Relaxed structures from a DFT study of a neutral Ge atom on Ga's site in clean GaSb(110)

They can include metastable forms and reference structures, such as a clean host or a free molecule. Learned potentials proposed many of the starting structures, and made any amorphous part.

A slab (Ga53GeH12Sb54, net moment 1 μB), relaxed in r2SCAN+rVV10 with the first 24 atoms held:
120
Lattice="12.9505 0 0 0 12.2098 0 0 0 32.5" pbc="T T F"
H 2.158 3.586 6
H 6.475 3.586 6
H 10.792 3.586 6
H 2.158 9.691 6
H 6.475 9.691 6
H 10.792 9.691 6
H 0 0.906 6.122
H 4.317 0.906 6.122
H 8.634 0.906 6.122
H 0 7.011 6.122
H 4.317 7.011 6.122
H 8.634 7.011 6.122
Ga 0 0 7.404
Ga 4.317 0 7.404
Ga 8.634 0 7.404
Sb 2.158 4.579 7.404
Sb 6.475 4.579 7.404
Sb 10.792 4.579 7.404
Ga 0 6.105 7.404
Ga 4.317 6.105 7.404
Ga 8.634 6.105 7.404
Sb 2.158 10.684 7.404
Sb 6.475 10.684 7.404
Sb 10.792 10.684 7.404
Ga 2.158 2.964 9.506
Ga 6.475 2.964 9.507
Ga 10.792 2.965 9.507
Ga 2.158 9.07 9.507
Ga 6.476 9.07 9.507
Ga 10.792 9.07 9.507
Sb 0 1.44 9.584
Sb 4.317 1.44 9.584
Sb 8.634 1.44 9.584
Sb 0 7.545 9.584
Sb 4.317 7.546 9.582
Sb 8.634 7.545 9.584
Sb 2.158 4.484 11.681
Sb 6.475 4.484 11.681
Sb 10.792 4.484 11.682
Ga 0 6.01 11.723
Ga 4.317 6.01 11.719
Ga 8.633 6.01 11.723
Sb 2.158 10.589 11.682
Sb 6.476 10.589 11.682
Sb 10.792 10.588 11.683
Ga -0.001 12.115 11.724
Ga 4.317 12.115 11.724
Ga 8.634 12.115 11.724
Ga 2.158 2.962 13.848
Ga 6.476 2.962 13.848
Ga 2.158 9.065 13.849
Ga 6.476 9.065 13.849
Ga 10.792 9.064 13.85
Sb 0 1.435 13.869
Sb 4.317 1.435 13.87
Sb 8.634 1.435 13.869
Ga 10.792 2.962 13.85
Sb 0 7.538 13.869
Sb 4.317 7.539 13.863
Sb 8.634 7.538 13.869
Sb 2.158 4.482 16.017
Sb 6.476 4.482 16.017
Sb 10.792 4.48 16.021
Ga -0.001 6.008 16.02
Ga 4.317 6.008 16.01
Ga 8.635 6.008 16.02
Sb 2.158 10.588 16.017
Sb 6.476 10.588 16.017
Sb 10.792 10.587 16.017
Ga -0.001 12.113 16.018
Ga 4.317 12.113 16.019
Ga 8.635 12.113 16.018
Sb 4.317 1.434 18.169
Sb 8.635 1.429 18.171
Sb 12.949 1.429 18.171
Ga 2.155 2.956 18.184
Ga 6.479 2.957 18.184
Ga 10.792 2.96 18.193
Sb 4.317 7.543 18.156
Sb 8.635 7.543 18.168
Sb 12.949 7.543 18.168
Ga 2.159 9.069 18.187
Ga 6.475 9.069 18.187
Ga 10.792 9.073 18.192
Ga 4.317 5.981 20.28
Ga 8.638 6.013 20.316
Ga 12.946 6.013 20.316
Ga 0.005 12.112 20.325
Ga 4.317 12.12 20.322
Ga 8.628 12.112 20.325
Sb 2.15 4.475 20.352
Sb 6.483 4.475 20.353
Sb 10.792 4.472 20.368
Sb 2.164 10.576 20.367
Sb 6.47 10.575 20.367
Sb 10.792 10.581 20.371
Sb 4.317 7.524 22.429
Sb 0.012 1.463 22.479
Sb 4.317 1.474 22.475
Sb 8.621 1.463 22.479
Sb 0.002 7.56 22.475
Sb 8.631 7.56 22.476
Ga 2.167 3.028 22.582
Ga 6.466 3.028 22.583
Ga 10.792 2.985 22.582
Ga 2.173 9.09 22.584
Ga 6.46 9.09 22.585
Ga 10.792 9.1 22.59
Ga 0.006 5.566 24.173
Ga 8.628 5.566 24.173
Ga 0.005 11.661 24.153
Ga 4.317 11.673 24.154
Ga 8.629 11.661 24.153
Ge 4.317 5.925 24.529
Sb 2.212 4.328 24.908
Sb 6.421 4.328 24.909
Sb 10.792 4.266 24.926
Sb 2.166 10.375 24.925
Sb 6.468 10.375 24.925
Sb 10.792 10.387 24.93

A slab (Ga53GeH12Sb54, net moment 1 μB), relaxed in r2SCAN+rVV10 with the first 24 atoms held:
120
Lattice="12.9505 0 0 0 12.2098 0 0 0 32.5" pbc="T T F"
H 2.158 3.586 6
H 6.475 3.586 6
H 10.792 3.586 6
H 2.158 9.691 6
H 6.475 9.691 6
H 10.792 9.691 6
H 0 0.906 6.122
H 4.317 0.906 6.122
H 8.634 0.906 6.122
H 0 7.011 6.122
H 4.317 7.011 6.122
H 8.634 7.011 6.122
Ga 0 0 7.404
Ga 4.317 0 7.404
Ga 8.634 0 7.404
Sb 2.158 4.579 7.404
Sb 6.475 4.579 7.404
Sb 10.792 4.579 7.404
Ga 0 6.105 7.404
Ga 4.317 6.105 7.404
Ga 8.634 6.105 7.404
Sb 2.158 10.684 7.404
Sb 6.475 10.684 7.404
Sb 10.792 10.684 7.404
Ga 2.158 2.965 9.508
Ga 6.475 2.965 9.508
Ga 10.792 2.965 9.508
Ga 2.158 9.07 9.507
Ga 6.475 9.07 9.507
Ga 10.792 9.07 9.507
Sb 0 1.44 9.583
Sb 4.317 1.44 9.584
Sb 8.634 1.441 9.583
Sb 0 7.546 9.583
Sb 4.317 7.546 9.583
Sb 8.634 7.545 9.583
Sb 2.158 4.484 11.683
Sb 6.475 4.486 11.683
Sb 10.792 4.485 11.683
Ga 0.001 6.011 11.721
Ga 4.316 6.011 11.722
Ga 8.634 6.011 11.723
Sb 2.158 10.589 11.683
Sb 6.476 10.589 11.683
Sb 10.792 10.589 11.683
Ga 0 12.114 11.722
Ga 4.317 12.114 11.722
Ga 8.634 12.115 11.722
Ga 6.474 2.962 13.85
Sb 0 1.434 13.866
Sb 4.318 1.434 13.866
Sb 8.633 1.437 13.865
Ga 2.158 2.96 13.85
Ga 10.793 2.961 13.85
Sb 0 7.54 13.867
Sb 4.317 7.54 13.868
Sb 8.634 7.539 13.87
Ga 2.158 9.067 13.853
Ga 6.476 9.067 13.852
Ga 10.792 9.067 13.852
Sb 2.159 4.482 16.02
Sb 6.474 4.482 16.02
Sb 10.794 4.481 16.02
Ga 0.001 6.008 16.015
Ga 4.316 6.008 16.016
Ga 8.634 6.004 16.016
Sb 2.159 10.59 16.021
Sb 6.477 10.588 16.021
Sb 10.79 10.589 16.02
Ga -0.001 12.113 16.014
Ga 4.318 12.113 16.014
Ga 8.633 12.117 16.013
Sb 4.32 1.435 18.165
Sb 8.633 1.437 18.163
Sb 12.948 1.434 18.164
Ga 2.158 2.955 18.188
Ga 6.476 2.965 18.193
Ga 10.791 2.964 18.193
Sb 0 7.543 18.159
Sb 4.316 7.54 18.162
Sb 8.634 7.533 18.166
Ga 2.158 9.068 18.191
Ga 6.478 9.062 18.188
Ga 10.789 9.064 18.187
Sb 2.155 4.496 20.35
Ga 4.328 6.022 20.325
Ga 8.634 6.007 20.317
Ga 12.937 6.026 20.323
Ga -0.001 12.101 20.301
Ga 4.321 12.099 20.3
Ga 8.634 12.11 20.306
Sb 6.474 4.474 20.371
Sb 10.794 4.475 20.371
Sb 2.159 10.573 20.375
Sb 6.481 10.571 20.364
Sb 10.788 10.573 20.365
Sb 4.377 1.422 22.47
Sb 8.635 1.449 22.46
Sb 12.897 1.435 22.467
Sb 0 7.563 22.48
Sb 4.318 7.563 22.481
Sb 8.636 7.558 22.475
Ge 2.164 2.963 22.594
Ga 6.496 3.015 22.603
Ga 10.773 3.021 22.607
Ga 2.159 9.1 22.603
Ga 6.48 9.101 22.594
Ga 10.792 9.104 22.595
Ga 4.325 5.56 24.157
Ga 8.634 5.568 24.18
Ga 12.941 5.559 24.153
Ga 4.329 11.646 24.174
Ga 0.001 11.659 24.172
Ga 8.637 11.671 24.155
Sb 6.473 4.281 24.949
Sb 2.161 10.383 24.945
Sb 6.493 10.373 24.944
Sb 10.788 10.381 24.94
Sb 2.155 4.312 24.958
Sb 10.794 4.284 24.953

A slab (Ga53GeH12Sb54, net moment 1 μB), relaxed in r2SCAN+rVV10 with the first 24 atoms held:
120
Lattice="12.9505 0 0 0 12.2098 0 0 0 32.5" pbc="T T F"
H 2.158 3.586 6
H 6.475 3.586 6
H 10.792 3.586 6
H 2.158 9.691 6
H 6.475 9.691 6
H 10.792 9.691 6
H 0 0.906 6.122
H 4.317 0.906 6.122
H 8.634 0.906 6.122
H 0 7.011 6.122
H 4.317 7.011 6.122
H 8.634 7.011 6.122
Ga 0 0 7.404
Ga 4.317 0 7.404
Ga 8.634 0 7.404
Sb 2.158 4.579 7.404
Sb 6.475 4.579 7.404
Sb 10.792 4.579 7.404
Ga 0 6.105 7.404
Ga 4.317 6.105 7.404
Ga 8.634 6.105 7.404
Sb 2.158 10.684 7.404
Sb 6.475 10.684 7.404
Sb 10.792 10.684 7.404
Ga 2.158 2.965 9.509
Ga 6.476 2.965 9.509
Ga 10.792 2.965 9.507
Ga 2.158 9.071 9.507
Ga 6.475 9.071 9.507
Ga 10.792 9.07 9.508
Sb 0 1.44 9.584
Sb 4.317 1.44 9.585
Sb 8.634 1.44 9.584
Sb 0.001 7.546 9.583
Sb 4.317 7.547 9.579
Sb 8.633 7.546 9.583
Sb 2.158 4.483 11.686
Sb 6.475 4.483 11.686
Sb 10.792 4.488 11.679
Ga 0.001 6.011 11.722
Ga 4.317 6.009 11.713
Ga 8.633 6.011 11.722
Sb 2.158 10.589 11.683
Sb 6.476 10.589 11.683
Sb 10.792 10.588 11.686
Ga -0.001 12.115 11.725
Ga 4.317 12.115 11.725
Ga 8.634 12.115 11.725
Ga 10.792 2.968 13.847
Sb 4.317 1.433 13.873
Sb 8.638 1.438 13.868
Sb 12.946 1.438 13.868
Ga 2.158 2.959 13.855
Ga 6.476 2.959 13.855
Sb -0.001 7.538 13.869
Sb 4.317 7.539 13.855
Sb 8.635 7.538 13.869
Ga 2.157 9.065 13.85
Ga 6.477 9.065 13.85
Ga 10.792 9.069 13.857
Sb 2.156 4.477 16.029
Sb 6.478 4.477 16.029
Sb 10.792 4.478 16.023
Ga 4.317 5.995 15.99
Ga 8.635 6.006 16.017
Ga 12.949 6.006 16.017
Sb 2.153 10.594 16.013
Sb 6.481 10.594 16.013
Sb 10.792 10.588 16.029
Ga 4.317 12.112 16.022
Ga 8.637 12.123 16.021
Ga 12.947 12.123 16.021
Sb 4.317 7.587 18.09
Sb 0.002 1.433 18.182
Sb 4.317 1.424 18.18
Sb 8.631 1.433 18.182
Ga 2.166 2.959 18.205
Ga 6.467 2.959 18.205
Ga 10.792 2.958 18.198
Sb 0.002 7.532 18.166
Sb 8.632 7.532 18.166
Ga 2.141 9.083 18.183
Ga 6.492 9.083 18.183
Ga 10.792 9.058 18.195
Ga 0 6.005 20.319
Ge 4.317 6.034 20.312
Ga 8.634 6.005 20.319
Ga 4.317 12.114 20.339
Ga 8.635 12.097 20.323
Ga 12.949 12.097 20.323
Sb 2.149 4.436 20.42
Sb 6.485 4.435 20.42
Sb 10.792 4.456 20.377
Sb 2.163 10.569 20.37
Sb 6.471 10.569 20.37
Sb 10.792 10.562 20.372
Sb 4.317 1.45 22.503
Sb 8.636 1.413 22.49
Sb 12.948 1.413 22.49
Sb 4.317 7.531 22.548
Sb 8.639 7.536 22.48
Sb 12.944 7.536 22.48
Ga 10.792 2.962 22.596
Ga 2.148 9.076 22.58
Ga 6.485 9.076 22.58
Ga 10.792 9.084 22.598
Ga 2.148 2.979 22.666
Ga 6.486 2.979 22.666
Ga 4.317 5.504 24.17
Ga 8.636 5.537 24.171
Ga 12.948 5.537 24.171
Ga 4.317 11.626 24.155
Ga 8.645 11.604 24.16
Ga 12.939 11.604 24.16
Sb 10.792 4.252 24.933
Sb 2.163 10.336 24.931
Sb 6.471 10.336 24.931
Sb 2.15 4.281 24.981
Sb 6.484 4.281 24.981
Sb 10.792 10.322 24.966

A slab (Ga53GeH12Sb54, net moment 1 μB), relaxed in r2SCAN+rVV10 with the first 24 atoms held:
120
Lattice="12.9505 0 0 0 12.2098 0 0 0 32.5" pbc="T T F"
H 2.158 3.586 6
H 6.475 3.586 6
H 10.792 3.586 6
H 2.158 9.691 6
H 6.475 9.691 6
H 10.792 9.691 6
H 0 0.906 6.122
H 4.317 0.906 6.122
H 8.634 0.906 6.122
H 0 7.011 6.122
H 4.317 7.011 6.122
H 8.634 7.011 6.122
Ga 0 0 7.404
Ga 4.317 0 7.404
Ga 8.634 0 7.404
Sb 2.158 4.579 7.404
Sb 6.475 4.579 7.404
Sb 10.792 4.579 7.404
Ga 0 6.105 7.404
Ga 4.317 6.105 7.404
Ga 8.634 6.105 7.404
Sb 2.158 10.684 7.404
Sb 6.475 10.684 7.404
Sb 10.792 10.684 7.404
Ga 2.158 2.964 9.504
Ga 6.474 2.965 9.507
Ga 10.793 2.965 9.507
Ga 2.158 9.07 9.509
Ga 6.476 9.071 9.509
Ga 10.791 9.071 9.509
Sb 0 1.439 9.584
Sb 4.316 1.439 9.584
Sb 8.634 1.443 9.581
Sb -0.001 7.545 9.585
Sb 4.318 7.545 9.585
Sb 8.634 7.544 9.585
Sb 2.158 4.485 11.677
Sb 6.474 4.482 11.684
Sb 10.793 4.482 11.684
Ga -0.001 6.01 11.726
Ga 4.318 6.01 11.726
Ga 8.634 6.007 11.725
Sb 2.158 10.589 11.687
Sb 6.479 10.591 11.685
Sb 10.789 10.591 11.685
Ga 4.318 12.113 11.723
Ga 8.634 12.12 11.72
Ga 12.949 12.113 11.723
Ga 2.158 2.953 13.835
Sb 4.32 1.434 13.87
Sb 8.634 1.432 13.872
Sb 12.947 1.434 13.871
Ga 6.478 2.962 13.854
Ga 10.789 2.962 13.854
Sb 4.32 7.543 13.869
Sb 8.633 7.532 13.874
Sb 12.947 7.543 13.869
Ga 2.159 9.063 13.854
Ga 6.481 9.068 13.854
Ga 10.786 9.068 13.854
Sb 2.159 4.518 15.972
Sb 6.476 4.481 16.026
Sb 10.792 4.481 16.026
Ga 4.332 6.023 16.025
Ga 8.634 6.011 16.029
Ga 12.936 6.023 16.024
Sb 2.158 10.579 16.028
Sb 6.479 10.583 16.03
Sb 10.788 10.583 16.03
Ga 0 12.102 16.01
Ga 4.316 12.102 16.01
Ga 8.634 12.116 16.025
Sb 4.355 1.392 18.183
Sb 8.633 1.438 18.174
Sb 12.912 1.392 18.183
Ge 2.158 2.968 18.205
Ga 6.481 2.975 18.205
Ga 10.786 2.976 18.205
Sb -0.001 7.541 18.181
Sb 4.317 7.541 18.182
Sb 8.634 7.538 18.182
Ga 2.158 9.067 18.208
Ga 6.477 9.07 18.211
Ga 10.79 9.07 18.211
Ga 4.331 6.021 20.337
Ga 8.634 6.013 20.337
Ga 12.936 6.021 20.337
Ga 0 12.096 20.35
Ga 4.317 12.096 20.35
Ga 8.634 12.117 20.326
Sb 2.158 4.508 20.446
Sb 6.477 4.472 20.387
Sb 10.791 4.473 20.387
Sb 2.158 10.565 20.392
Sb 6.483 10.571 20.394
Sb 10.784 10.571 20.394
Sb 4.32 1.448 22.493
Sb 8.634 1.445 22.485
Sb 12.947 1.448 22.493
Sb 8.634 7.55 22.503
Sb 4.325 7.563 22.497
Sb 12.942 7.563 22.497
Ga 2.158 2.98 22.643
Ga 6.479 2.989 22.608
Ga 10.788 2.989 22.608
Ga 2.158 9.095 22.62
Ga 6.487 9.109 22.629
Ga 10.781 9.11 22.629
Ga 8.633 5.54 24.183
Ga 4.319 5.552 24.178
Ga 12.948 5.552 24.179
Ga 4.321 11.659 24.186
Ga 8.634 11.678 24.201
Ga 12.947 11.659 24.186
Sb 2.158 4.281 24.976
Sb 6.471 4.26 24.956
Sb 10.796 4.26 24.956
Sb 2.159 10.384 24.956
Sb 6.481 10.392 24.969
Sb 10.787 10.391 24.969

A slab (Ga53GeH12Sb54, net moment 1 μB), relaxed in r2SCAN+rVV10 with the first 24 atoms held:
120
Lattice="12.9505 0 0 0 12.2098 0 0 0 32.5" pbc="T T F"
H 2.158 3.586 6
H 6.475 3.586 6
H 10.792 3.586 6
H 2.158 9.691 6
H 6.475 9.691 6
H 10.792 9.691 6
H 0 0.906 6.122
H 4.317 0.906 6.122
H 8.634 0.906 6.122
H 0 7.011 6.122
H 4.317 7.011 6.122
H 8.634 7.011 6.122
Ga 0 0 7.404
Ga 4.317 0 7.404
Ga 8.634 0 7.404
Sb 2.158 4.579 7.404
Sb 6.475 4.579 7.404
Sb 10.792 4.579 7.404
Ga 0 6.105 7.404
Ga 4.317 6.105 7.404
Ga 8.634 6.105 7.404
Sb 2.158 10.684 7.404
Sb 6.475 10.684 7.404
Sb 10.792 10.684 7.404
Ga 2.158 2.957 9.493
Ga 6.478 2.966 9.51
Ga 10.789 2.966 9.51
Ga 2.158 9.067 9.508
Ga 6.481 9.07 9.508
Ga 10.786 9.07 9.508
Sb 4.319 1.44 9.587
Sb 8.634 1.437 9.588
Sb 12.948 1.439 9.587
Sb 4.322 7.549 9.581
Sb 8.634 7.537 9.587
Sb 12.946 7.549 9.581
Sb 2.158 4.525 11.628
Sb 6.475 4.481 11.69
Sb 10.792 4.482 11.689
Ga 4.33 6.024 11.725
Ga 8.634 6.01 11.733
Ga 12.937 6.024 11.725
Sb 2.158 10.58 11.689
Sb 6.48 10.582 11.69
Sb 10.787 10.582 11.69
Ga -0.001 12.102 11.719
Ga 4.318 12.102 11.719
Ga 8.634 12.117 11.734
Sb 4.357 1.387 13.888
Sb 8.634 1.435 13.882
Sb 12.91 1.387 13.888
Ge 2.158 2.969 13.867
Ga 6.479 2.968 13.865
Ga 10.788 2.969 13.865
Sb 0 7.537 13.882
Sb 4.317 7.537 13.882
Sb 8.634 7.535 13.883
Ga 2.158 9.064 13.864
Ga 6.477 9.066 13.865
Ga 10.79 9.066 13.865
Sb 6.475 4.478 16.041
Sb 10.792 4.478 16.041
Ga 4.329 6.018 16.041
Ga 8.634 6.007 16.038
Ga 12.938 6.018 16.041
Sb 2.158 10.574 16.04
Sb 6.482 10.577 16.042
Sb 10.786 10.577 16.042
Ga 8.634 12.113 16.035
Sb 2.158 4.514 16.109
Ga 4.319 12.095 16.056
Ga 12.949 12.095 16.056
Sb 4.319 1.43 18.193
Sb 8.634 1.429 18.189
Sb 12.948 1.43 18.193
Ga 2.158 2.951 18.246
Ga 6.478 2.959 18.217
Ga 10.79 2.959 18.217
Sb 4.322 7.539 18.194
Sb 8.634 7.526 18.195
Sb 12.946 7.539 18.194
Ga 2.158 9.058 18.216
Ga 6.483 9.063 18.221
Ga 10.784 9.063 18.221
Ga 0 6.001 20.338
Ga 4.317 6.001 20.338
Ga 8.634 5.995 20.343
Ga 0 12.109 20.344
Ga 4.317 12.109 20.344
Ga 8.634 12.116 20.346
Sb 2.158 4.468 20.413
Sb 6.473 4.464 20.396
Sb 10.794 4.464 20.396
Sb 2.159 10.574 20.388
Sb 6.479 10.578 20.394
Sb 10.789 10.578 20.394
Sb 0.003 1.447 22.504
Sb 4.314 1.447 22.504
Sb 8.634 1.456 22.502
Sb 4.318 7.553 22.493
Sb 8.634 7.552 22.495
Sb 12.949 7.553 22.493
Ga 2.158 2.995 22.64
Ga 6.471 2.992 22.621
Ga 10.797 2.992 22.621
Ga 2.158 9.091 22.608
Ga 6.476 9.095 22.613
Ga 10.791 9.095 22.613
Ga 0 5.562 24.194
Ga 4.316 5.562 24.194
Ga 8.634 5.557 24.187
Ga 4.318 11.652 24.187
Ga 8.634 11.661 24.187
Ga 12.949 11.652 24.187
Sb 2.158 4.287 24.979
Sb 6.474 4.277 24.962
Sb 10.793 4.277 24.962
Sb 2.158 10.367 24.955
Sb 6.479 10.371 24.96
Sb 10.789 10.371 24.96
